{"compound": "hydroxylated m-HfO₂(1̄11) surface with terminal OH, bridging OH and H₂O coverages of 2.3, 2.3 and 2.3 nm⁻²", "system": "surface Hf atom (bonded to 6 O; 2.3 Å below the adsorbate-free surface's top heavy atom) beside intact adsorbed Hf(NMe2)4, adsorption density 0.76 nm⁻²", "method": "HSE06 ΔSCF on r²SCAN+rVV10 geometries", "remark": "its lab check passed, but had no case like this; its calibration, in a metal, may not carry over; at best metastable, as a reacted form is lower; a bond of the surface opens; less sure for a transition metal in a compound", "binding energy E_b of the hafnium 4f7/2 level with respect to the vacuum level of the surface without adsorbates (calibrated to one measured line) [eV]": 20.92}